Calculated properties

Ti4Mo2C3As3 (C2/c); r2SCAN; volume: 13.2 Å³ per atom
C14H12N4O2S (P-1); r2SCAN+rVV10; electrons per atom (filled shells, N 2p): 3.2; band centre from the valence band top (filled shells, N 2p): -5.07 eV; electrons per atom (filled shells, S 3p): 3.7; band centre from the valence band top (filled shells, S 3p): -3.13 eV
ZnSc2VO6 (P1); r2SCAN+U; elastic constant (C11): 306 GPa; elastic constant (C12): 153 GPa; elastic constant (C13): 92.1 GPa; elastic constant (C22): 268 GPa; elastic constant (C23): 82.3 GPa; elastic constant (C33): 212 GPa
MnFe3Co4 (P4/mmm); r2SCAN; field gradient Vzz (Mn): -0.22 ×10²¹ V/m²; field gradient's asymmetry (Mn): 0.00; quadrupole coupling size (Mn): 1.77 MHz; highest NQR line (Mn): 0.532 MHz; field gradient Vzz (Co): 0.74 ×10²¹ V/m²; field gradient's asymmetry (Co): 0.95